Computed values

We ran G0W0@r2SCAN on Na2MgCl4 in Pbam and found that its G₀W₀ onset energy for fast impact ionization by hot electrons is 13.2 eV, its onset energy of fast impact ionization for holes (G0W0) is 13.2 eV, its G_0W_0 lifetime τ$_{e}$ at E − E$_{CBM}$ = 15 eV is 2.89 fs and its calculated G0W0 band gap used for the impact ionization rates is 8.31 eV.